Calculated properties

When the (Si_Zr + C_O) complex in monoclinic zirconium dioxide (space group #14) (charge +3, spin 1/2, on the O site with 3 Zr at a mean 2.09 Å, about C1 symmetry, nucleus: Zr with 7 O at 2.03 to 2.35 Å, 3.37 Å from the atom with the most spin) is calculated with DD-PBE0 on HSE06 geometries (remark: the isotropic part lacks core polarization), the anisotropic component (A∥ − A_iso)/2 of the ⁹¹Zr hyperfine tensor is -1.07 MHz.
We ran r2SCAN on Si replacing Al at the metastable variant of the coincidence interface between θ-CuAl₂(001) with Al termination and WC-type TaN(0001) with Ta termination (on the most open Al position, 1 solute per 1.08 nm², 3:15 surface-cell ratio, 15° in-plane rotation, TaN under 0.1% and -3.7% strain) (remark: not checked against measurements; an idealized interface, with no sites tried inside the TaN; the clean interface may be only metastable) and found that its energy change on moving the solute from a substitutional site in bulk CuAl₂ to the segregation site is -0.12 eV.
We ran TASK on N on O's site with added H near the interface of amorphous Al2O3 on amorphous In3GaZn2O8 (2.4 Å into the amorphous In3GaZn2O8 from interface 1) (remark: one site in one model; a metastable level in HSE06; the glass itself may hold the carrier; the passivant doesn't stay bonded at the defect; includes a wider rearrangement of the stack; its depth differs with its charge; the same calculation in HSE06 missed its lab check) and found that its defect level (+5/+4) above EV of a-In₃GaZn₂O₈ is 0.72 eV and its defect level (+4/+3) above EV of a-In₃GaZn₂O₈ is 0.74 eV.
We ran r²SCAN on PBEsol geometries on randomly placed interstitial O atoms in TiAl (space group P4/mmm) (5.9 per 100 lattice sites) and found that its N(EF) is 0.69 states/(eV atom).
When the reaction FeCl* + F* + SiCl4(g) → FeCl2* + SiFCl3(g) at a top Fe atom (originally bonded to 5 F) on 5-coordinated surface site of FeF₃ (011̄2) (1.33 nm^2 surface supercell) is calculated with HSE06-D3(BJ)//r²SCAN+rVV10 (remark: not checked against measurements; a state may be metastable), the reaction energy of the ligand's uptake is -0.15 eV.
We ran HSE06-D3(BJ)//r²SCAN+rVV10 on the reaction F* + H* → HF(g) (recombinative desorption) at two neighbouring top atoms (C-F and C-H) on otherwise H-covered diamond(111) (0.88 nm² cell) (remark: not checked against measurements; a structure isn't fully relaxed) and found that its energy of the separated products relative to the initial state is 3.56 eV.
When the band of the antisymmetric Hf-O stretch of OH bonded to two Hf (mixed with the antisymmetric Hf-O stretch of O bonded to two Hf and Mo; 2 modes per cell) at the reacting site before the step O-H* + O-MoO2Cl* → (O)2MoO2* + HCl (earlier: MoO2Cl2 binds at O-H and loses Cl as HCl) on HfO₂(001) (monoclinic, hydroxylated, 7.6 bridging OH/nm²) (supercell cross-section 1.1 nm²) is calculated with PBEsol (remark: such values missed their lab check in r2SCAN+rVV10; less sure, as it couples to atoms that were held), the intensity-weighted mean harmonic frequency is 522 1/cm.
When an O atom (bonded to 2 In and 1 Ga; 3.30 Å from the defect) at interstitial H (charge +1; as a hydroxyl; nearest metals Ga at 2.4 Å, In at 2.6 Å, Ga at 2.8 Å, Ga at 2.9 Å and In at 3.0 Å) in a-InGaO (In:Ga = 2:1) is calculated with r2SCAN (remark: not checked against measurements; a learned potential made the glass; without the cell's charged background, about 0.2 eV higher per unit of positive charge; with the core hole its sign may differ), the initial-state contribution to the O 1s binding energy shift from the average over O atoms in the defect-free film is 0.09 eV and the initial-state contribution to the O 1s binding energy shift, referenced to the same atom with no defect present is 0.36 eV.
We ran optB88-vdW on rev-vdW-DF2 geometries on an ordered monolayer of the carboxylic acid C19H38O2 (R-COOH → RCOO* + H*, R = octadecyl, H* on a surface anion) on bare tetragonal SrTiO3(001), TiO2-ended (remark: this kind of calculation missed its lab check) and found that its grafting density that minimizes the energy per molecule (candidates 3.3 and 4.95) is 3.30 molecules/nm².
We ran r²SCAN+rVV10//rev-vdW-DF2 on the reaction Rh(MeCp)(chd)* → Rh(cyclo[C(CH2)CHCHCHCH])(chd)* + H* on Rh(111) precovered with 5.7 NH per nm² (1.57 nm² cell, chd: 1,3-cyclohexadiene) (remark: the same calculation in rev-vdW-DF2 missed its lab check on clean surfaces' barriers; the barrier may be far too high, as the path may not begin at the reactant's lowest pose; any barrier to entering the layer is left out; the slab's lower magnetic state isn't used) and found that its apparent activation energy relative to the gas-phase reactant is -0.17 eV.
When gaseous ZnCp2 (name: bis(cyclopentadienyl)zinc) is calculated with binary-encounter-Bethe (BEB) theory on Hartree-Fock orbitals with an ωB97M-V threshold (remark: this method missed its lab check), the peak value of the total electron ionisation cross-section Q_ion is 24.4 Å².
When substitutional Hg at the Σ9 (221)[11̄0] symmetric tilt grain boundary of fcc Al (Hg at one atom per 0.48 nm² of GB, loading along the GB normal at 0 K, no Poisson relaxation, 80-site bicrystal cell, narrowest dimension 5.6 Å, GB separation 14 Å, strain from clean bicrystal length L0, σ > 0 in tension) is calculated with r2SCAN (remark: a rearranged structure's, as it has already given way in part), the normal stress at 15% strain is 6.9 GPa and the normal stress at 18% strain is 7.6 GPa.
When a Si vacancy near the interface of HfO₂/SiO₂ on Si₀.₇₅Ge₀.₂₅(001) pseudomorphically strained to Si (depth 1.6 Å in Si₀.₇₅Ge₀.₂₅ from interface 4, the lower (001) Si₀.₇₅Ge₀.₂₅ face in contact with SiO₂, bonded to 4 Si) is calculated with HSE06 (remark: one site in one model; one charge is only metastable; the defect moves or rebonds away from this site; includes a wider rearrangement of the stack; not converged with the cell's size; this method missed its lab check; includes rebonding), the ΔQ between the relaxed geometries of charge states +2 and 0 is 13.9 amu^½ Å.
When an O atom (bonded to 2 In and 2 Zn; 2.61 Å from the defect) at an O vacancy holding two H (charge +2; as one H on metal and a hydroxyl; the missing O was bonded to 3 In and 1 Zn; nearest metals In at 2.1 Å, In at 2.1 Å, Zn at 2.5 Å, In at 2.6 Å and Zn at 3.2 Å) in a-InGaZnO (In:Ga:Zn = 2:1:3) is calculated with r2SCAN (remark: such values missed their lab check; a learned potential made the glass), the nuclear quadrupole coupling constant C_Q of ¹⁷O is -3.13 MHz and the electric-field-gradient (EFG) asymmetry η is 0.83.
We ran r²SCAN+rVV10 on rev-vdW-DF2 geometries on an ordered monolayer of C6H6O (R-OH → RO* + H*, R = phenyl, H* on a surface anion) on bare hexagonal La2O3(0001) (2.99 molecules per nm², 2 per cell) (remark: not checked against measurements; includes a rearrangement of the surface) and found that its grafting energy per molecule from the vapour onto the ungrafted surface (favourable when negative) is -1.89 eV.
When the As_In defect in indium phosphide (InP) (charge +1, spin 1/2, about Td symmetry, nucleus: P with 4 In at 2.56 to 2.57 Å, 4.23 Å from the atom with the most spin, mean of 12 alike) is calculated with DD-PBE0 on HSE06 geometries, the N↑ − N↓ in the atom's Voronoi cell is 0.011 electrons.